- β-gallium oxide (C2/m), nearest-neighbor C_O–C_O pair, q = +1, 3-fold coordinated O site, Ci symmetry: RPBE at r²SCAN's lattice d(C–C) at the defect 1.312 Å
- Cl loss from adsorbed AlCl3 to give AlCl2* and Cl* on the Al/Ir termination of IrAl(110) after preadsorption of 9.8 F atoms nm⁻², surface cell area 1.02 nm²: r²SCAN+rVV10//rev-vdW-DF2 (remark: the same calculation in rev-vdW-DF2 missed its lab check on clean surfaces' barriers; the surface itself rearranges; the layer rearranges into a lower form than its reference; an adsorbed state may be short-lived; it may split as it lands; the layer has a lower arrangement that the search missed; counts from the reactant's rearranged layer; the search may have missed a lower arrangement of the layer; may include a further rebuilding of the surface) forward activation barrier from the adsorbed reactant 0.08 eV
- monoclinic zirconia (P21/c), nearest-neighbor F_O–F_O pair, charge +1, spin 1/2, on the O site with 3 Zr at a mean 2.09 Å and the O site with 3 Zr at a mean 2.09 Å, about C1 symmetry, nucleus: O with 4 Zr at 2.16 to 2.26 Å, 3.91 Å from the atom with the most spin: r²SCAN on HSE06 geometries (remark: in a test radical the isotropic part was over 25% off the all-electron value) ¹⁷O Fermi contact term -2.87 MHz, A_dip(¹⁷O) (A∥ = A_iso + 2A_dip) -2.76 MHz
- HfZrO4 (HZO) (Pc), nearest-neighbor Ti_Hf–N_O pair, polar orthorhombic phase, Hf and Zr in alternate (001) planes, charge 0, spin 1/2, on the O site with 2 Hf and 1 Zr at a mean 2.11 Å, about C1 symmetry, nucleus: Hf with 6 O at 2.03 to 2.27 Å and 1 N at 2.26 Å, 2.26 Å from the atom with the most spin: HSE (remark: hardly checked against measurements for such a metal; this charge is never the stable one; the isotropic part lacks core polarization) ¹⁷⁷Hf principal hyperfine coupling constant (smallest in magnitude) -14.4 MHz, principal component of A(¹⁷⁷Hf) with the second-largest magnitude -15.0 MHz, largest-magnitude principal value of the ¹⁷⁷Hf hyperfine tensor -16.2 MHz